Calculated properties

Compound, Space group, System, Functional, Heat of formation [eV/atom]
ZrMnRu₂, Fm3̄m, -, r²SCAN, -0.37
Ca2Mn3Nb2O12, R3, -, r²SCAN, -2.69
LiCr2O4, P21/c, -, r²SCAN, -2.26
Rb₅Co₂F₁₂, P4/m, -, r²SCAN+U, -2.62
Ni₃V₂O₈, Cmce, -, r²SCAN+rVV10, -2.01
LiSrSb, P6̄m2, spin polarization neglected, r²SCAN+rVV10, -1.03
TaNbO₂N₂, P2₁, -, r²SCANh, -2.10
CdGa₂S₄, P4̄2c, -, r²SCAN, -0.82